First-principles data

We ran ωB97M-V/SMD//B3LYP-D4 with 12 explicit outer waters and a learned potential's vibrations on the aqueous conversion of [Cu(C2O4)2]³⁻ (T-shaped, singlet, ligand bound by 3 carboxyl O) to [Cu(C2O4)2]³⁻ (seesaw, singlet, ligand bound by 4 carboxyl O) (ligand, in any protonation state: oxalate) (remark: not checked against measurements; unsure by about 10 kJ/mol) and found that its ΔG⦵ at 25 °C is 22.0 kJ mol⁻¹.
We ran LC-ωPBE-D3(BJ)/SMD//B3LYP-D4 with no outer waters on the aqueous conversion of [Al(C10H12N2O8)]⁻ (distorted octahedral, singlet, ligand bound by 2 amine N and 4 carboxyl O) to [Al(C10H12N2O8)(H2O)]⁻ (octahedral, singlet, ligand bound by 2 amine N and 3 carboxyl O) (balanced by liquid water; ligand, in any protonation state: ethylenediaminetetraacetate) (remark: not checked against measurements) and found that its ΔG⦵ at 25 °C is 26.6 kJ mol⁻¹.